orthorhombic Cs2CoPd2Se4 in No. 69 by HSE06 hybrid DFT -> calculated minimum direct energy gap 1.99 eV, volumetric mass density 5.27 g/cm3, energy above the lowest-energy combination of other phases 69 meV/atom
orthorhombic BaCaPb in No. 62 by rev-vdW-DF2 -> calculated minimum direct energy gap 0.24 eV
tetragonal Ag2BeSiTe4 in No. 82 by HSE06 hybrid DFT -> calculated minimum direct energy gap 1.86 eV
monoclinic palladium diphosphide in No. 15 by HSE06 hybrid DFT -> calculated minimum direct energy gap 1.39 eV
β-As4S4 in C2/c by HSE06+D3 -> calculated minimum direct energy gap 2.28 eV, volumetric mass density 3.82 g/cm3 [measured: As4S4 (α, P21/c): density = 3.5 g/cm³ (298 K)]
monoclinic RbCO2F in No. 14 by HSE06 hybrid DFT -> calculated minimum direct energy gap 7.24 eV
monoclinic CsY3Cu2Te6 in No. 12 by HSE06 hybrid DFT -> calculated minimum direct energy gap 1.38 eV, volumetric mass density 5.38 g/cm3, energy above the lowest-energy combination of other phases 0 meV/atom
KGeP in P63mc by HSE06 hybrid DFT -> calculated minimum direct energy gap 1.51 eV
orthorhombic Sr3CaS4 in No. 65 by HSE06 hybrid DFT -> calculated minimum direct energy gap 3.41 eV
triclinic C17H17O2N in No. 2 by HSE06 hybrid DFT -> calculated minimum direct energy gap 3.91 eV
monoclinic NaYMnWO6 in No. 4 by r²SCAN+U -> calculated minimum direct energy gap 2.62 eV
tetragonal Na2HgSe2 in No. 139 by HSE06 hybrid DFT -> calculated minimum direct energy gap 2.33 eV
Ga2SiTe in I-42d by HSE06 hybrid DFT -> calculated minimum direct energy gap 1.57 eV, calculated band-gap energy (incl. SOC) 1.29 eV
orthorhombic Sr4FeIrO8 in No. 65 by HSE06 hybrid DFT -> calculated minimum direct energy gap 0.92 eV
triclinic PbMoF6 in No. 2 by HSE06 hybrid DFT -> calculated minimum direct energy gap 2.30 eV
monoclinic Mn4O(PO4)2 in No. 14 by r²SCAN+U -> calculated minimum direct energy gap 3.12 eV
cubic IrAsTe in No. 198 by HSE06 hybrid DFT -> calculated minimum direct energy gap 2.01 eV
In2V2O7 in Fd-3m by HSE06 hybrid DFT -> calculated minimum direct energy gap 2.64 eV, volumetric mass density 6.24 g/cm3, energy above the lowest-energy combination of other phases 91 meV/atom
cubic Hf3SiO8 in No. 215 by r²SCAN0 -> calculated minimum direct energy gap 7.24 eV, volumetric mass density 9.32 g/cm3, energy above the lowest-energy combination of other phases 71 meV/atom
monoclinic C2H7NS in No. 9 by HSE06 hybrid DFT -> calculated minimum direct energy gap 4.91 eV
barite-type calcium sulfate in No. 62 by HSE06 hybrid DFT -> calculated minimum direct energy gap 8.16 eV
chalcopyrite copper gallium sulfide in No. 122 by HSE06 hybrid DFT -> calculated minimum direct energy gap 2.15 eV, calculated band-gap energy (incl. SOC) 2.14 eV, volumetric mass density 4.32 g/cm3, energy above the lowest-energy combination of other phases -103 meV/atom [measured: band gap = 2.4 eV (chalcopyrite, direct), band gap = 2.44 eV (chalcopyrite), density = 4.38 g/cm³ (chalcopyrite, 298 K)]
monoclinic Hg2ZnTe3 in No. 9 by HSE06 hybrid DFT -> calculated minimum direct energy gap 0.66 eV
monoclinic SrIBr2 in No. 12 by HSE06 hybrid DFT -> calculated minimum direct energy gap 2.73 eV
cubic TiSb12O20 in No. 197 by HSE06 hybrid DFT -> calculated minimum direct energy gap 3.71 eV
Ba2CuO2Br in R-3m by HSE06 hybrid DFT -> calculated minimum direct energy gap 3.82 eV
monoclinic strontium hexahydroxocuprate(II) in No. 14 by HSE06 hybrid DFT -> calculated minimum direct energy gap 4.42 eV, calculated band-gap energy (incl. SOC) 4.39 eV
rhombohedral cesium hexafluoroarsenate in No. 148 by HSE06 hybrid DFT -> calculated minimum direct energy gap 8.39 eV
K2Mo3O10 in C2/c by r²SCAN+U -> calculated minimum direct energy gap 3.82 eV
trigonal Y2ScN3 in No. 164 by HSE06 hybrid DFT -> calculated minimum direct energy gap 1.64 eV
Si2BP in I212121 by HSE06 hybrid DFT -> calculated minimum direct energy gap 0.84 eV
CaMgSn2O6 in P4/mmm by HSE06 hybrid DFT -> calculated minimum direct energy gap 4.34 eV